Simulation summary

We ran r²SCAN on kuksite (Pb₃Zn₃(TeO₆)(PO₄)₂) and found that its high-frequency dielectric constant ε∞ is 3.71, its vibrational part of the static dielectric constant is 16.1, its refr. index is 1.93, its optical birefringence is 0.019, its sub-bandgap reflectance is 0.100 and its electronic polarizability is 36.0 Å³ per formula unit. Measurements on Pb3Zn3(TeO6)(PO4)2 (kuksite, Cmmm) find a refractive index of 1.981 (at 589 nm, greatest principal value). When V₅Te₄ (C2/m, #12) is calculated with r²SCAN, the averaged V self-IFC is 127 N/m and the averaged Te self-IFC is 118 N/m. We ran r²SCAN+U and HSE06 on BiMoF₆ (R3̄, #148) and found that its high-frequency dielectric constant ε∞ is 2.66, its vibrational part of the static dielectric constant is 5.36, its refr. index is 1.63, its optical birefringence is 0.048, its sub-bandgap reflectance is 0.058 and its electronic polarizability is 11.0 Å³ per formula unit. We ran r²SCAN+U on MgCoF₄ (I4₁md, #109) and found that its specific heat cv at 298 K is 0.779 kJ/(kg K). When AgZnPS₄ (Pna2₁, #33) is calculated with r²SCAN (remark: signs depend on the cell's orientation), the Pockels tensor component r33 (electronic part) is -2.30 pm/V, the Pockels tensor component r51 (electronic part) is 1.27 pm/V, the Pockels tensor component r23 (electronic part) is 0.99 pm/V, the Pockels tensor component r13 (electronic part) is 1.33 pm/V and the Pockels tensor component r42 (electronic part) is 1.00 pm/V. When lithium titanyl arsenate (Pnma, #62) is calculated with r²SCAN, the E_form is -2.3 eV/atom. When Cs₃InS₃ (C2/m, #12) (at 300 K) is calculated with r²SCAN+rVV10, the 50% quantile of the κL-weighted phonon frequency distribution is 18 cm-1 and the 90% quantile of the κL-weighted phonon frequency distribution is 71 cm-1. When grossular (Ca₃Al₂Si₃O₁₂) is calculated with r²SCAN, the averaged Ca self-IFC is 179 N/m, the averaged Al self-IFC is 284 N/m, the averaged Si self-IFC is 700 N/m and the averaged O self-IFC is 301 N/m. When conduction electrons in langasite-type La₃Ga₅SnO₁₄ is calculated with HSE06 + spin-orbit coupling, the thermoelectric power at room temperature and a carrier density of 1e+18 cm⁻³ is -378 μV/K, the thermoelectric power at room temperature and a carrier density of 1e+19 cm⁻³ is -190 μV/K and the thermoelectric power at room temperature and a carrier density of 1e+20 cm⁻³ is -58 μV/K. When RbSmS₂ (R3̄m, #166) is calculated with r²SCAN+rVV10, the E_form is -2.2 eV/atom. When Mn₃Ge (Pmmn, #59) is calculated with r²SCAN, the vib. free energy (50 K) is 32 meV/atom, the vib. free energy (100 K) is 30 meV/atom, the vib. free energy (200 K) is 13 meV/atom, the vib. free energy (298 K) is -14 meV/atom, the vib. free energy (600 K) is -141 meV/atom and the vib. free energy (1000 K) is -369 meV/atom. When Ca₂GaGeN (P2₁/m, #11) is calculated with HSE06 + spin-orbit coupling, the undoped conductivity-to-relaxation-time ratio in the third most conductive principal direction at room temperature is 0.00027 ×10¹⁸ per Ω m s, the undoped conductivity-to-relaxation-time ratio in the third most conductive principal direction at 600 K is 0.039 ×10¹⁸ per Ω m s and the undoped conductivity-to-relaxation-time ratio in the third most conductive principal direction at 900 K is 0.25 ×10¹⁸ per Ω m s. When α-strontium metagermanate (at 300 K) is calculated with r²SCAN, the lattice component of thermal conductivity (κl) is 2.2 W/m·K, the lattice thermal conductivity κl in the absence of isotopic disorder is 2.2 W/m·K, the κ_lat (grain size 100 nm) is 1.7 W/m·K, the phonon thermal diffusivity is 1.1 mm²/s, the constant-volume heat capacity is 2.01 MJ/(m³ K) and the anharmonic phonon line width in % of frequency (heat-capacity-weighted average) is 3.9. We ran r²SCAN+U on Ba₄Mn₃O₇(BO₃) (Amm2, #38) and found that its centroid of the Ba-projected phonon DOS is 115 cm-1, its centroid of the Mn-projected phonon DOS is 272 cm-1, its centroid of the B-projected phonon DOS is 879 cm-1 and its centroid of the O-projected phonon DOS is 383 cm-1. We ran r²SCAN+U on Ba₃CrO₅ (I4/mcm, #140) and found that its pressure dependence ∂νi/∂P of the highest-frequency vibration is 4.7 cm-1/GPa, its γi of the highest-frequency mode is 0.48, its γ_min for phonon modes with ω ≥ 50 cm-1 is 0.0 and its bulk modulus of elasticity is 77 GPa. When p-type conduction in SrH₄P₂O₆ (P1̄, #2) is calculated with r²SCAN + spin-orbit coupling (remark: The holes are so heavy that they may hop rather than move in bands, which the calculation assumes), the maximum PF/τ at room temperature is 11 ×10¹⁰ W/(m K² s), the maximum PF/τ at 600 K is 13 ×10¹⁰ W/(m K² s) and the maximum PF/τ at 900 K is 12 ×10¹⁰ W/(m K² s). When aluminum orthotantalate (Pnc2, #30) is calculated with r²SCAN, the valence-band Fröhlich constant is 3.71, the hole polaron binding energy is 331 meV and the average longitudinal optical (LO) phonon energy is 84 meV. We ran r²SCAN on sodium metaphosphate (P1̄, #2) and found that its rms atomic displacement of sodium per Cartesian direction at 298 K is 0.118 Å, its rms atomic displacement of phosphorus per Cartesian direction at 298 K is 0.086 Å and its rms atomic displacement of oxygen per Cartesian direction at 298 K is 0.115 Å. When conduction electrons in PbFCl-type lanthanum sulfofluoride is calculated with HSE06 + spin-orbit coupling, the thermoelectric power at 900 K and a carrier density of 1e+18 cm⁻³ is -538 μV/K, the thermoelectric power at 900 K and a carrier density of 1e+19 cm⁻³ is -341 μV/K and the thermoelectric power at 900 K and a carrier density of 1e+20 cm⁻³ is -158 μV/K. When Ta₂PdS₆ (C2/m, #12) is calculated with PBEsol + spin-orbit coupling, the λep is 0.30, the partial λ of the lowest three phonon branches relative to λ_tot is 40 %, the critical temperature for superconductivity is 0.00 K, the Tc (anisotropic) is 0.00 K, the electronic heat capacity coefficient renormalised by electron-phonon coupling is 4.1 mJ/(K² mol of formula units) and the N_↑(EF) + N_↓(EF) is 0.15 per eV per atom. We ran r²SCAN on the O 1s core level of BaSr₄O₅ (C2/m, #12) (reference: IrO2, in space group 136) and found that its binding energy with respect to the top of the valence band is 527.13 eV, its chemical shift of the core level is -2.87 eV, its initial-state CLS is -4.30 eV and its screening contribution to the core-level shift is 1.44 eV. We ran PBEsol + spin-orbit coupling on Sc2Ir5P2 (P4/mmm) and found that its (1/ρ)(dρ/dT) at room temperature is 0.38 % per K, its ρ(77 K) is 4.3 uOhm cm, its 300 K resistivity of a 8 nm line along the most conductive of the three axes is 47 uOhm cm, its 300 K current-weighted mean free path of conduction electrons is 7.2 nm, its Drude lifetime τD at room temperature is 17 fs and its κe (Wiedemann–Franz, 300 K) is 25 W/m·K. When AlGeTe (R3̄m, #166) (at 600 K) is calculated with r²SCAN+rVV10, the median group speed of heat-carrying modes in the direction of best heat conduction is 1.6 km s⁻¹ and the median lifetime of phonons carrying heat along the best-conducting direction is 21 ps. When Sr₂GaSbSe₅ (Cmc2₁, #36) is calculated with r²SCAN+rVV10, the vib. free energy (50 K) is 22 meV/atom, the vib. free energy (100 K) is 16 meV/atom, the vib. free energy (200 K) is -9 meV/atom, the vib. free energy (298 K) is -46 meV/atom, the vib. free energy (600 K) is -204 meV/atom and the vib. free energy (1000 K) is -472 meV/atom.